DFT results

Compound	Symmetry	Case	Method	Remark	Result
ordered Sn$_{0.4}$Si$_{0.2}$Ge$_{0.4}$	R3m, no. 160	at p = 2 GPa	r2SCAN+SOC	-	density of electronic states g(E) within roughly 0.2 eV on either side of the Fermi level 0.084 states/eV per atom
BaLaSi$_2$Ge$_2$	P$\bar{3}$m1, no. 164	-	HSE	-	density of electronic states g(E) within roughly 0.2 eV on either side of the Fermi level 0.400 states/eV per atom
ordered Mo$_{0.125}$W$_{0.875}$	P4/mmm, no. 123	-	r²SCAN	doubtful	density of electronic states g(E) within roughly 0.2 eV on either side of the Fermi level 0.463 states/eV per atom
Y$_2$AgSn	Fm$\bar{3}$m, no. 225	-	GGA-PBEsol	-	density of electronic states g(E) within roughly 0.2 eV on either side of the Fermi level 0.978 states/eV per atom; average Fermi velocity 2.358 10⁵ m/s; Voigt–Reuss–Hill shear modulus 26.71 GPa; aggregate Young's modulus Y (VRH) 71.49 GPa; C$_{11}$ 91.81 GPa; C$_{12}$ 64.65 GPa
LaPt$_2$Sn	R$\bar{3}$m, no. 166	-	vdW-DF2	-	density of electronic states g(E) within roughly 0.2 eV on either side of the Fermi level 0.673 states/eV per atom
Ta3Tl	P4/mmm	-	GAM	-	density of electronic states g(E) within roughly 0.2 eV on either side of the Fermi level 0.561 states/eV per atom; average Fermi velocity 3.958 10⁵ m/s
MgNbZn$_2$	Fm$\bar{3}$m, no. 225	-	DFT-LDA	-	density of electronic states g(E) within roughly 0.2 eV on either side of the Fermi level 0.927 states/eV per atom; average Fermi velocity 2.954 10⁵ m/s
Ta$_4$W$_2$Ru$_3$	P$\bar{3}$m1, no. 164	-	MS0	-	density of electronic states g(E) within roughly 0.2 eV on either side of the Fermi level 0.869 states/eV per atom
HfFeIrIn	F-43m	-1.2% biaxial strain in the (110) plane	GGA-PBEsol	-	density of electronic states g(E) within roughly 0.2 eV on either side of the Fermi level 0.247 states/eV per atom; average Fermi velocity 2.452 10⁵ m/s; energy difference ΔE with respect to the unstrained lattice 5.546 meV atom⁻¹; mean in-plane normal stress in the tension-positive convention -4.831 GPa
LuTaN$_2$	P6$_3$/mmc, no. 194	-	LDA (VWN)	-	density of electronic states g(E) within roughly 0.2 eV on either side of the Fermi level 0.020 states/eV per atom
Zr$_2$TiCu	P4/mmm, no. 123	-	GGA-PBEsol	-	density of electronic states g(E) within roughly 0.2 eV on either side of the Fermi level 0.784 states/eV per atom; average Fermi velocity 3.046 10⁵ m/s
Co$_7$In	Fm$\bar{3}$m, no. 225	-	HSEsol	-	density of electronic states g(E) within roughly 0.2 eV on either side of the Fermi level 0.442 states/eV per atom; spin polarization ratio near the Fermi energy -40.47 %; highest spin moment of any atom 1.871 Bohr magnetons
YGa	Cmcm, no. 63	-	GGA-PBEsol	-	density of electronic states g(E) within roughly 0.2 eV on either side of the Fermi level 0.867 states/eV per atom
W$_3$Mn	Cmmm, no. 65	-	HSE	-	density of electronic states g(E) within roughly 0.2 eV on either side of the Fermi level 0.403 states/eV per atom; spin polarization ratio near the Fermi energy 36.05 %; highest spin moment of any atom 3.961 Bohr magnetons
Mg$_3$Y$_3$ZnSi$_2$	P$\bar{6}$2m, no. 189	-	rSCAN	-	density of electronic states g(E) within roughly 0.2 eV on either side of the Fermi level 0.479 states/eV per atom
MnFe$_2$ZnN	P4/mmm, no. 123	ε$_{biax}$ = +2% in the (110) plane, all other strains zero	GGA-PBEsol	-	density of electronic states g(E) within roughly 0.2 eV on either side of the Fermi level 0.852 states/eV per atom; spin polarization ratio near the Fermi energy -21.04 %; highest spin moment of any atom 1.462 Bohr magnetons; energy difference ΔE with respect to the unstrained lattice 12.97 meV atom⁻¹; mean in-plane normal stress in the tension-positive convention 9.887 GPa
Hf$_2$Zr$_2$CN$_3$	Pmmm, no. 47	-	AM05	-	density of electronic states g(E) within roughly 0.2 eV on either side of the Fermi level 0.297 states/eV per atom
IrSnTe$_4$	C2/m, no. 12	+1.5% strain applied along the [001] axis	mBEEF	-	density of electronic states g(E) within roughly 0.2 eV on either side of the Fermi level 0.450 states/eV per atom
VPd$_2$Pt	P4/mmm, no. 123	ε$_{biax}$ = -2.4% in the (100) plane	GGA-PBEsol	-	density of electronic states g(E) within roughly 0.2 eV on either side of the Fermi level 1.044 states/eV per atom; average Fermi velocity 2.447 10⁵ m/s; spin polarization ratio near the Fermi energy 84.57 %; highest spin moment of any atom 1.302 Bohr magnetons; energy difference ΔE with respect to the unstrained lattice 17.40 meV atom⁻¹; mean in-plane normal stress in the tension-positive convention -8.401 GPa
TaRh2Ru	P4/mmm	on the lattice of TaRh2Ni	HSE	-	density of electronic states g(E) within roughly 0.2 eV on either side of the Fermi level 0.505 states/eV per atom; average Fermi velocity 6.103 10⁵ m/s
RhGe$_2$	I4/mcm, no. 140	-	DFT-LDA	-	density of electronic states g(E) within roughly 0.2 eV on either side of the Fermi level 0.403 states/eV per atom
Ba$_2$SrMg	P4/mmm, no. 123	-	WC	-	density of electronic states g(E) within roughly 0.2 eV on either side of the Fermi level 1.251 states/eV per atom; average Fermi velocity 2.441 10⁵ m/s
Mo$_3$W$_2$Ru	P4/mmm, no. 123	-	WC	-	density of electronic states g(E) within roughly 0.2 eV on either side of the Fermi level 0.972 states/eV per atom
ordered HfSi$_{0.75}$Ge$_{0.25}$	Pm, no. 6	fixed Pt$_4$Si$_3$Ge cell	GGA-PBEsol	-	density of electronic states g(E) within roughly 0.2 eV on either side of the Fermi level 0.287 states/eV per atom